compound & symmetry & case & functional & remark & result \\
\hline
Li2ZnGeS4 & I-42m, no. 121 & - & r²SCAN & doubtful & m$_e$* 0.42 m_e \\
Fe$_3$CoPt$_4$ & C2/m, monoclinic & - & EAM (force field) & - & compression modulus 219 GPa \\
CsTaSb$_2$O$_8$ & C2/m, monoclinic & fixed CsTaAs$_2$O$_8$ cell & r²SCAN & - & calculated bandgap energy 3.13 eV \\
NaCrF$_6$ & Fm$\bar{3}$m, cubic & fixed NaMoF$_6$ cell & MS-PBEl & doubtful: the average over energy may be far from the value at the Fermi level itself, and can even change the other way & density of states within about 0.2 eV of the Fermi energy 0.993 states/eV per atom \\